Relaxed structures from a DFT study of SiH2CH3 adsorbed on Si-terminated CoSi2(111) precovered with 3.4 (EtCp) per nm²

They can include metastable forms and reference structures, such as a clean host or a free molecule. Learned potentials proposed many of the starting structures, and made any amorphous part.

A slab (C36Co48H50Si97), relaxed in rev-vdW-DF2 with the first 72 atoms held:
231
Lattice="13.1029 0 0 -6.5515 11.3475 0 0 0 30" pbc="T T F"
Si 4.368 0 6
Si 10.919 0 6
Si 1.092 1.891 6
Si 7.643 1.891 6
Si -2.184 3.783 6
Si 4.368 3.783 6
Si 1.092 5.674 6
Si 7.643 5.674 6
Si -2.184 7.565 6
Si 4.368 7.565 6
Si -5.46 9.456 6
Si 1.092 9.456 6
Co 2.184 0 6.772
Co 8.735 0 6.772
Co -1.092 1.891 6.772
Co 5.46 1.891 6.772
Co 2.184 3.783 6.772
Co 8.735 3.783 6.772
Co -1.092 5.674 6.772
Co 5.459 5.674 6.772
Co -4.368 7.565 6.772
Co 2.184 7.565 6.772
Co -1.092 9.456 6.772
Co 5.459 9.456 6.772
Si 0 0 7.544
Si 6.551 0 7.544
Si 3.276 1.891 7.544
Si 9.827 1.891 7.544
Si 0 3.783 7.544
Si 6.551 3.783 7.544
Si -3.276 5.674 7.544
Si 3.276 5.674 7.544
Si 0 7.565 7.544
Si 6.551 7.565 7.544
Si -3.276 9.456 7.544
Si 3.276 9.456 7.544
Si 2.184 0 9.088
Si 8.735 0 9.088
Si -1.092 1.891 9.088
Si 5.46 1.891 9.088
Si 2.184 3.783 9.088
Si 8.735 3.783 9.088
Si -1.092 5.674 9.088
Si 5.459 5.674 9.088
Si -4.368 7.565 9.088
Si 2.184 7.565 9.088
Si -1.092 9.456 9.088
Si 5.459 9.456 9.088
Co 0 0 9.861
Co 6.551 0 9.861
Co 3.276 1.891 9.861
Co 9.827 1.891 9.861
Co 0 3.783 9.861
Co 6.551 3.783 9.861
Co -3.276 5.674 9.861
Co 3.276 5.674 9.861
Co 0 7.565 9.861
Co 6.551 7.565 9.861
Co -3.276 9.456 9.861
Co 3.276 9.456 9.861
Si 4.368 0 10.633
Si 10.919 0 10.633
Si 1.092 1.891 10.633
Si 7.643 1.891 10.633
Si -2.184 3.783 10.633
Si 4.368 3.783 10.633
Si 1.092 5.674 10.633
Si 7.643 5.674 10.633
Si -2.184 7.565 10.633
Si 4.368 7.565 10.633
Si -5.46 9.456 10.633
Si 1.092 9.456 10.633
Si 6.55 0.006 12.173
Si 13.086 0 12.18
Si 3.305 1.904 12.174
Si 9.827 1.903 12.173
Si -0.001 3.797 12.172
Si 6.555 3.761 12.187
Si 3.277 5.672 12.171
Si 9.791 5.67 12.182
Si 0.017 7.593 12.182
Si 6.544 7.553 12.166
Si 3.291 9.443 12.183
Si -3.264 9.455 12.167
Co 1.103 1.896 12.9
Co -2.183 3.803 12.947
Co 1.087 5.687 12.936
Co -2.167 7.546 12.931
Co 7.638 9.447 12.914
Co 4.381 0.004 12.954
Co 10.896 0.004 12.977
Co 7.656 1.865 12.954
Co 4.388 3.805 12.981
Co 7.593 5.662 12.995
Co 4.382 7.533 12.988
Co 1.112 9.494 12.954
Si -1.081 1.908 13.644
Si -4.366 7.562 13.636
Si -4.363 11.344 13.648
Si 5.464 1.886 13.723
Si 2.184 3.79 13.657
Si 8.731 3.771 13.68
Si -1.086 5.681 13.746
Si 2.181 7.577 13.669
Si 5.468 9.448 13.657
Si -1.096 9.459 13.679
Si 8.725 0.014 13.8
Si 5.439 5.666 13.842
Si 1.132 1.897 15.185
Si 1.101 5.68 15.237
Si -2.179 7.529 15.248
Si -5.432 9.426 15.212
Si 4.321 0.005 15.314
Si 10.846 0.032 15.28
Si 7.635 1.859 15.275
Si -2.177 3.828 15.253
Si 4.388 3.815 15.319
Si 7.545 5.685 15.327
Si 4.401 7.505 15.32
Si 1.071 9.545 15.271
Co -1.062 1.9 15.91
Co 2.208 3.752 15.931
Co 8.712 3.783 15.947
Co -4.351 7.535 15.894
Co 2.18 7.622 15.927
Co -1.128 9.423 15.942
Co 5.449 9.456 15.925
Co -4.42 11.34 15.936
Co 5.447 1.903 16.001
Co -1.062 5.677 16.162
Co 8.7 0.057 16.265
Co 5.393 5.692 16.372
Si 6.525 11.34 16.492
Si 0.049 3.733 16.586
Si 0.031 7.628 16.597
Si 3.291 9.446 16.593
Si 9.914 2.015 16.728
Si 6.568 3.728 16.676
Si 9.759 5.65 16.67
Si 3.272 1.881 16.849
Si 3.062 5.702 16.815
Si 6.628 7.678 16.781
Si -3.277 9.414 16.78
Si -0.181 11.313 16.846
C -5.009 11.315 17.921
C 8.848 0.72 18.188
H 1.282 5.477 18.263
H -3.154 5.609 18.349
Si -1.5 5.946 18.343
C 5.353 6.373 18.306
C 2.758 10.66 18.327
C -4.235 10.086 18.438
H -6.01 11.256 18.442
H 7.86 1.034 18.516
C 2.245 1.189 18.513
C 5.855 5.008 18.48
H 4.353 6.667 18.631
H -4.896 9.227 18.629
H -1.708 11.132 18.564
C 9.954 1.607 18.679
H 1.566 2.041 18.683
C 2.295 5.683 18.669
C 6.448 7.313 18.733
H 2.014 9.951 18.712
H 5.145 4.227 18.771
C -0.627 11.231 18.777
H -1.709 7.325 18.912
C 4.053 10.756 19.027
H 9.678 2.517 19.228
H 2.904 3.566 19.201
C 7.137 5.141 19.185
H 1.93 7.853 19.248
C 10.951 0.709 19.269
H 6.139 8.225 19.261
H -0.256 9.045 19.294
H 4.624 9.882 19.337
H 5.936 2.085 19.357
C 7.462 6.454 19.374
H -0.254 1.671 19.503
H -1.116 3.774 19.497
H 7.741 4.293 19.52
C 2.765 4.588 19.543
C 2.277 6.87 19.563
H -3.843 7.606 19.593
C -0.175 10.086 19.608
C 2.866 0.63 19.75
C 6.168 1.06 19.651
C -3.603 10.621 19.666
C -1.042 4.828 19.791
C 12.075 1.189 20.13
H -0.005 5.023 20.11
C 8.596 6.968 20.202
H -3.137 9.982 20.418
H 6.593 10.647 20.442
H 9.208 6.114 20.535
H -1.706 5.015 20.65
H 4.041 2.157 20.696
C 6.71 0.657 20.84
H 11.684 2.003 20.768
C 3.004 5.083 20.791
C 2.68 6.5 20.821
C 0.28 10.553 20.806
C 3.209 1.473 20.94
C 12.695 0.118 21.025
H 2.344 2.135 21.136
H 7.556 8.658 21.138
H 3.194 9.277 21.128
H 9.211 1.816 21.396
C 8.116 7.757 21.429
H 0.39 0.545 21.648
H 3.382 4.523 21.649
H 4.641 8.341 21.573
H 0.674 9.943 21.622
H 5.383 11.027 21.689
H 6.83 2.568 21.781
C 3.619 8.607 21.889
H 4.427 0.044 22.048
C 7.13 1.526 21.986
H -4.131 8.083 22.039
H 7.459 7.138 22.059
C 2.762 7.35 22.059
C 3.545 0.682 22.201
C 8.639 1.465 22.267
H 1.743 7.646 22.369
H 2.705 0.033 22.496
H 8.962 0.434 22.477
H 3.689 9.171 22.832
H 6.586 1.218 22.898
H 3.162 6.738 22.883
H 3.759 1.362 23.04
H 8.907 2.089 23.132

A slab (C36Co48H50Si97), relaxed in rev-vdW-DF2 with the first 72 atoms held:
231
Lattice="13.1029 0 0 -6.5515 11.3475 0 0 0 30" pbc="T T F"
Si 4.368 0 6
Si 10.919 0 6
Si 1.092 1.891 6
Si 7.643 1.891 6
Si -2.184 3.783 6
Si 4.368 3.783 6
Si 1.092 5.674 6
Si 7.643 5.674 6
Si -2.184 7.565 6
Si 4.368 7.565 6
Si -5.46 9.456 6
Si 1.092 9.456 6
Co 2.184 0 6.772
Co 8.735 0 6.772
Co -1.092 1.891 6.772
Co 5.46 1.891 6.772
Co 2.184 3.783 6.772
Co 8.735 3.783 6.772
Co -1.092 5.674 6.772
Co 5.459 5.674 6.772
Co -4.368 7.565 6.772
Co 2.184 7.565 6.772
Co -1.092 9.456 6.772
Co 5.459 9.456 6.772
Si 0 0 7.544
Si 6.551 0 7.544
Si 3.276 1.891 7.544
Si 9.827 1.891 7.544
Si 0 3.783 7.544
Si 6.551 3.783 7.544
Si -3.276 5.674 7.544
Si 3.276 5.674 7.544
Si 0 7.565 7.544
Si 6.551 7.565 7.544
Si -3.276 9.456 7.544
Si 3.276 9.456 7.544
Si 2.184 0 9.088
Si 8.735 0 9.088
Si -1.092 1.891 9.088
Si 5.46 1.891 9.088
Si 2.184 3.783 9.088
Si 8.735 3.783 9.088
Si -1.092 5.674 9.088
Si 5.459 5.674 9.088
Si -4.368 7.565 9.088
Si 2.184 7.565 9.088
Si -1.092 9.456 9.088
Si 5.459 9.456 9.088
Co 0 0 9.861
Co 6.551 0 9.861
Co 3.276 1.891 9.861
Co 9.827 1.891 9.861
Co 0 3.783 9.861
Co 6.551 3.783 9.861
Co -3.276 5.674 9.861
Co 3.276 5.674 9.861
Co 0 7.565 9.861
Co 6.551 7.565 9.861
Co -3.276 9.456 9.861
Co 3.276 9.456 9.861
Si 4.368 0 10.633
Si 10.919 0 10.633
Si 1.092 1.891 10.633
Si 7.643 1.891 10.633
Si -2.184 3.783 10.633
Si 4.368 3.783 10.633
Si 1.092 5.674 10.633
Si 7.643 5.674 10.633
Si -2.184 7.565 10.633
Si 4.368 7.565 10.633
Si -5.46 9.456 10.633
Si 1.092 9.456 10.633
Si 6.55 0.008 12.173
Si 13.084 0.002 12.181
Si 3.302 1.906 12.173
Si 9.828 1.905 12.174
Si -0.001 3.799 12.173
Si 6.556 3.763 12.187
Si 3.274 5.675 12.171
Si 9.795 5.673 12.183
Si 0.016 7.596 12.182
Si 6.544 7.554 12.166
Si 3.29 9.447 12.182
Si -3.264 9.456 12.167
Co 1.102 1.899 12.902
Co -2.182 3.805 12.95
Co 1.084 5.69 12.937
Co -2.167 7.549 12.935
Co 7.637 9.449 12.913
Co 4.38 0.006 12.953
Co 10.894 0.007 12.982
Co 7.658 1.867 12.957
Co 4.385 3.809 12.976
Co 7.598 5.664 12.988
Co 4.379 7.537 12.98
Co 1.111 9.495 12.951
Si 2.187 -0.001 13.648
Si -1.081 1.91 13.649
Si -4.366 7.564 13.636
Si 5.463 1.89 13.708
Si 2.182 3.794 13.662
Si 8.733 3.774 13.683
Si 2.181 7.579 13.672
Si 5.467 9.448 13.658
Si -1.096 9.463 13.687
Si 8.722 0.015 13.803
Si -1.088 5.683 13.751
Si 5.442 5.673 13.831
Si 1.13 1.902 15.187
Si 1.099 5.688 15.24
Si -5.434 9.431 15.21
Si 4.317 0.007 15.31
Si 10.836 0.038 15.288
Si 7.63 1.86 15.282
Si -2.176 3.83 15.258
Si 4.378 3.836 15.312
Si 7.56 5.692 15.315
Si -2.171 7.536 15.253
Si 4.397 7.517 15.307
Si 1.071 9.538 15.264
Co -1.064 1.904 15.917
Co 2.201 3.762 15.938
Co -4.345 7.545 15.894
Co 2.182 7.622 15.933
Co 5.445 9.464 15.925
Co -4.424 11.341 15.937
Co 5.43 1.923 15.976
Co 8.716 3.78 15.953
Co -1.122 9.43 15.955
Co -1.06 5.682 16.167
Co 8.683 0.053 16.272
Co 5.404 5.71 16.341
Si 6.522 11.344 16.495
Si 0.048 3.738 16.593
Si 0.034 7.635 16.619
Si 3.288 9.448 16.596
Si 9.913 2.006 16.747
Si 6.566 3.744 16.653
Si 9.763 5.657 16.669
Si 3.256 1.887 16.849
Si 3.061 5.702 16.823
Si 6.632 7.691 16.773
Si -3.272 9.423 16.791
Si -0.192 11.336 16.832
C -5.011 11.314 17.919
C 8.81 0.701 18.201
H 1.295 5.545 18.338
C 5.398 6.377 18.27
C 2.693 10.634 18.331
C 5.901 5.007 18.435
H -3.15 5.633 18.354
Si -1.493 5.912 18.354
C -4.234 10.092 18.448
H -6.018 11.246 18.432
H 7.828 1.035 18.534
C 2.224 1.194 18.521
H -1.755 11.164 18.519
H 4.398 6.667 18.594
H -4.892 9.229 18.631
C 5.859 0.019 18.748
C 9.933 1.565 18.694
H 1.536 2.042 18.673
H 5.181 4.245 18.748
C 2.325 5.706 18.712
C 6.482 7.316 18.726
H 1.932 9.928 18.682
H -1.638 7.28 18.97
H 5.681 2.255 19.105
C 3.977 10.698 19.055
H 9.672 2.474 19.249
H 2.875 3.564 19.204
C 7.179 5.141 19.153
C 10.905 0.643 19.295
H 2.131 7.893 19.297
H 6.162 8.22 19.26
H -1.219 3.686 19.431
C 7.494 6.454 19.363
H 4.52 9.809 19.378
C 5.994 1.291 19.502
H 7.785 4.293 19.48
C 2.843 4.597 19.538
H -0.184 9.273 19.494
H -0.292 1.586 19.558
C 2.465 6.898 19.583
H -3.824 7.619 19.624
C -0.183 10.345 19.699
C -3.63 10.633 19.688
C 2.82 0.64 19.773
C -1.079 4.723 19.761
H -0.027 4.845 20.068
C 12.032 1.091 20.169
C 8.616 6.961 20.211
H 6.55 10.543 20.412
H 9.233 6.106 20.533
H -3.179 9.997 20.453
H -1.718 4.918 20.637
C 6.529 1.051 20.736
C 3.295 5.098 20.724
H 11.647 1.89 20.829
H 3.912 2.2 20.76
C 3.063 6.531 20.764
C 0.205 10.965 20.851
C 3.104 1.483 20.979
C 6.092 11.333 21.027
H 2.209 2.11 21.163
H 7.542 8.615 21.175
H 2.815 9.335 21.153
H 8.885 2.549 21.261
H 6.435 3.042 21.503
H 3.774 4.531 21.525
C 8.115 7.717 21.452
H 0.331 0.387 21.677
H 0.613 10.476 21.735
H 5.325 10.864 21.662
C 6.828 2.056 21.807
H 4.577 7.62 21.794
C 3.497 7.399 21.908
C 2.717 8.702 22.047
H 4.361 0.1 22.102
C 8.325 2.175 22.131
H 7.464 7.074 22.063
H -4.142 8.043 22.074
C 3.446 0.694 22.24
H 1.647 8.493 22.192
H 8.753 1.198 22.401
H 2.632 0.001 22.508
H 6.289 1.773 22.729
H 3.42 6.816 22.843
H 3.073 9.288 22.909
H 8.494 2.867 22.969
H 3.605 1.372 23.091

A slab (C36Co48H50Si97), relaxed in rev-vdW-DF2 with the first 72 atoms held:
231
Lattice="13.1029 0 0 -6.5515 11.3475 0 0 0 30" pbc="T T F"
Si 4.368 0 6
Si 10.919 0 6
Si 1.092 1.891 6
Si 7.643 1.891 6
Si -2.184 3.783 6
Si 4.368 3.783 6
Si 1.092 5.674 6
Si 7.643 5.674 6
Si -2.184 7.565 6
Si 4.368 7.565 6
Si -5.46 9.456 6
Si 1.092 9.456 6
Co 2.184 0 6.772
Co 8.735 0 6.772
Co -1.092 1.891 6.772
Co 5.46 1.891 6.772
Co 2.184 3.783 6.772
Co 8.735 3.783 6.772
Co -1.092 5.674 6.772
Co 5.459 5.674 6.772
Co -4.368 7.565 6.772
Co 2.184 7.565 6.772
Co -1.092 9.456 6.772
Co 5.459 9.456 6.772
Si 0 0 7.544
Si 6.551 0 7.544
Si 3.276 1.891 7.544
Si 9.827 1.891 7.544
Si 0 3.783 7.544
Si 6.551 3.783 7.544
Si -3.276 5.674 7.544
Si 3.276 5.674 7.544
Si 0 7.565 7.544
Si 6.551 7.565 7.544
Si -3.276 9.456 7.544
Si 3.276 9.456 7.544
Si 2.184 0 9.088
Si 8.735 0 9.088
Si -1.092 1.891 9.088
Si 5.46 1.891 9.088
Si 2.184 3.783 9.088
Si 8.735 3.783 9.088
Si -1.092 5.674 9.088
Si 5.459 5.674 9.088
Si -4.368 7.565 9.088
Si 2.184 7.565 9.088
Si -1.092 9.456 9.088
Si 5.459 9.456 9.088
Co 0 0 9.861
Co 6.551 0 9.861
Co 3.276 1.891 9.861
Co 9.827 1.891 9.861
Co 0 3.783 9.861
Co 6.551 3.783 9.861
Co -3.276 5.674 9.861
Co 3.276 5.674 9.861
Co 0 7.565 9.861
Co 6.551 7.565 9.861
Co -3.276 9.456 9.861
Co 3.276 9.456 9.861
Si 4.368 0 10.633
Si 10.919 0 10.633
Si 1.092 1.891 10.633
Si 7.643 1.891 10.633
Si -2.184 3.783 10.633
Si 4.368 3.783 10.633
Si 1.092 5.674 10.633
Si 7.643 5.674 10.633
Si -2.184 7.565 10.633
Si 4.368 7.565 10.633
Si -5.46 9.456 10.633
Si 1.092 9.456 10.633
Si 6.551 0.009 12.173
Si 13.085 0.006 12.175
Si 3.31 1.909 12.177
Si 9.823 1.906 12.173
Si -0.002 3.798 12.172
Si 6.556 3.761 12.188
Si 3.279 5.671 12.172
Si 9.788 5.665 12.181
Si 6.542 7.549 12.162
Si 0.019 7.59 12.18
Si 3.289 9.442 12.179
Si -3.26 9.457 12.163
Co 1.103 1.899 12.899
Co 1.086 5.685 12.94
Co -2.165 7.542 12.929
Co 7.639 9.451 12.906
Co 4.384 0.006 12.955
Co 10.893 0.009 12.976
Co 7.653 1.869 12.954
Co -2.185 3.802 12.95
Co 4.394 3.808 12.996
Co 7.591 5.662 13.003
Co 4.381 7.532 13.002
Co 1.113 9.492 12.951
Si 2.191 0.001 13.639
Si -1.079 1.909 13.649
Si -4.366 7.566 13.608
Si 5.469 9.453 13.622
Si 5.465 1.886 13.742
Si 2.185 3.79 13.659
Si 8.73 3.769 13.697
Si 2.178 7.576 13.669
Si -1.094 9.458 13.667
Si 8.72 0.016 13.795
Si -1.085 5.678 13.75
Si 5.44 5.665 13.855
Si 1.133 1.897 15.184
Si 1.102 5.672 15.243
Si -2.177 7.523 15.243
Si -5.431 9.434 15.196
Si 4.325 0.004 15.315
Si 10.833 0.052 15.277
Si 7.631 1.866 15.275
Si -2.175 3.824 15.255
Si 4.399 3.818 15.346
Si 7.544 5.663 15.338
Si 4.395 7.49 15.334
Si 1.069 9.54 15.266
Co -1.061 1.906 15.919
Co 2.213 3.747 15.931
Co 8.747 7.531 15.855
Co 2.18 7.611 15.93
Co -1.126 9.416 15.925
Co 5.432 9.475 15.876
Co -4.418 11.337 15.925
Co 5.448 1.895 16.03
Co 8.721 3.776 15.973
Co -1.066 5.675 16.178
Co 8.689 0.059 16.259
Co 5.407 5.685 16.423
Si 6.528 11.343 16.47
Si 0.055 3.735 16.592
Si 0.03 7.621 16.59
Si 3.278 9.449 16.57
Si 6.582 3.706 16.707
Si 9.761 5.656 16.654
Si 6.612 7.693 16.683
Si 9.916 2.004 16.75
Si 3.073 5.689 16.832
Si -3.276 9.409 16.753
Si 3.271 1.871 16.855
Si -0.18 11.297 16.854
C -5.002 11.274 17.912
C 8.868 0.686 18.194
H 1.281 5.469 18.268
H -3.184 5.694 18.348
C 2.751 10.61 18.31
Si -1.527 5.943 18.361
C 5.349 6.51 18.364
C -4.213 10.05 18.425
H -6.003 11.204 18.429
H 7.886 1.012 18.533
C 2.244 1.152 18.506
H 4.332 6.818 18.611
C 6.439 7.508 18.636
H -4.858 9.184 18.626
H -1.695 11.054 18.569
C 9.996 1.533 18.699
H 1.558 1.997 18.68
C 5.88 5.21 18.688
C 2.294 5.666 18.681
H 1.993 9.914 18.689
C -0.611 11.115 18.781
H 5.231 4.373 18.949
H -1.733 7.308 18.968
C 4.048 10.668 19.013
H 6.157 8.467 19.083
H 2.907 3.542 19.177
H -0.282 8.897 19.165
C 10.978 0.61 19.266
H 9.751 2.43 19.275
H 8.899 4.133 19.256
C 7.193 5.4 19.298
C 7.507 6.732 19.264
H 1.923 7.826 19.298
H 4.588 9.776 19.326
H -1.231 3.725 19.447
H -0.222 1.56 19.517
H 5.974 1.922 19.491
C 2.763 4.556 19.538
C -0.183 9.913 19.541
C 2.274 6.838 19.593
H 8.441 7.168 19.624
C 2.875 0.596 19.739
C 6.204 0.882 19.726
C -3.583 10.589 19.654
C -1.093 4.765 19.77
H 7.463 3.375 19.929
C 8.029 4.319 19.911
C 12.105 1.071 20.135
H -0.036 4.894 20.056
H -3.114 9.949 20.404
H 6.609 10.515 20.44
H 4.057 2.122 20.676
H -1.718 4.961 20.654
H 11.716 1.883 20.778
C 3.001 5.033 20.793
C 2.679 6.448 20.845
C 0.276 10.296 20.766
C 6.734 0.396 20.89
C 3.22 1.444 20.924
C 6.164 11.336 21.024
H 2.36 2.115 21.113
H 3.384 9.176 21.191
C 8.511 4.67 21.323
H 9.098 5.6 21.323
H 9.267 1.391 21.478
H 0.655 9.628 21.543
H 0.413 0.409 21.648
H 3.381 4.46 21.642
H 4.747 8.124 21.64
H 9.146 3.871 21.734
H 5.4 10.903 21.686
C 3.747 8.466 21.949
H 4.419 0.011 22.047
H 6.913 2.23 21.974
H 7.658 4.818 22.003
C 7.183 1.167 22.093
C 2.786 7.282 22.091
C 3.547 0.664 22.194
C 8.692 1.033 22.346
H 1.786 7.658 22.372
H 2.699 0.032 22.499
H 2.42 11.329 22.509
H 3.112 6.638 22.923
H 3.85 9.012 22.9
H 6.64 0.807 22.985
H 3.775 1.35 23.024
H 9.001 1.608 23.231
